Calculated properties

RhGaAl2 [Cmcm] by r²SCAN → interband imaginary permittivity ε″ at 3 eV 21, interband imaginary permittivity ε″ at 5 eV 11
NiGa2 [Fm-3m] by r²SCAN → interband imaginary permittivity ε″ at 0.5 eV 19, interband imaginary permittivity ε″ at 0.75 eV 26, interband imaginary permittivity ε″ at 1 eV 13, interband imaginary permittivity ε″ at 1.25 eV 6.3, interband imaginary permittivity ε″ at 1.5 eV 4.5, interband imaginary permittivity ε″ at 2 eV 8.6